Computed values

* wurtzite-stannite CdCu₂SiS₄: DFT-r2SCAN calculated Eg 1.4 eV [measured: band gap = 2.45 eV (orthorhombic)]
* Ti3VS6 (space group R-3): DFT-HSE06 calculated Eg 0.0 eV [measured: V0.3333TiS2 (alloy): band gap = 0 eV (a metal, no gap)]
* Sr2TaNbN2O4 (space group P4cc), at 7.5 GPa: DD-RSH-CAM calculated Eg 3.1 eV
* ScPd2Ni (space group P4/mmm), no spin: DFT (LDA) calculated Eg 0.0 eV